DFT-r2SCAN gives an O atom (bonded to 1 Ga and 2 Zn; 2.65 Å from the defect) at interstitial H (charge -1; as H on metal; nearest metals Ga at 1.6 Å, Ga at 2.5 Å, Zn at 2.8 Å, Zn at 2.9 Å and Zn at 3.4 Å) in amorphous In-Ga-Zn oxide (In:Ga:Zn = 1:3:2) (remark: not checked against measurements; a learned potential made the glass; usually not the lowest form at this charge; includes a lasting rearrangement of the glass; without the cell's charged background, about 0.2 eV higher per unit of positive charge; with the core hole its sign may differ) an initial-state oxygen 1s core-electron binding energy minus its mean value in the film without defects of -0.77 eV and a ΔE_B(O 1s, initial state) with respect to the same site in the defect-free cell of -0.39 eV.
DFT (LDA) gives Al,Si-codoped polar orthorhombic (Pca2_1) Hf₀.₅Zr₀.₅O₂ with Al on 12.5% and Si on 6.25% of the cation sites and compensating vacancies on 3.12% of the O sites (no applied stress, random alloy modelled by one Hf₁₃Zr₁₃Al₄Si₂O₆₂ SQS, single-domain, axis convention: 1 the longest axis, 3 parallel to P on the fluorite-referenced branch) (remark: not checked against measurements) an elastic constant C44 of 55 GPa, an elastic constant C55 of 39 GPa and an elastic constant C66 of 94 GPa.
HSE06 ΔSCF on r2SCAN+rVV10 geometries gives an O atom (in ClMoO2; bonded to Mo, and to Ga of the surface; accepting an H bond from O) of the adsorbed product of the step O-H* + MoO2Cl2 → O-MoO2Cl* + HCl on hydroxyl-covered β-Ga₂O₃(010) slab with 5.8 terminal and 5.8 bridging OH per nm² of surface (0.73 nm⁻² coverage) (remark: not checked against measurements; the product may have lower forms) a chemical shift ΔE_b of the oxygen 1s binding energy relative to oxygen bonded to molybdenum in MoO₂Cl₂ vapour of -2.15 eV.
LAK on r2SCAN geometries predicts that a Ga atom (bonded to 4 O at 1.82 to 1.85 Å) in amorphous InGaZnO4 (defect-free, quenched sample 2) (remark: such values missed their lab check; a learned potential made the glass; the sign means little, as η is near 1) has a ⁷¹Ga quadrupolar coupling constant C_Q of 11.3 MHz.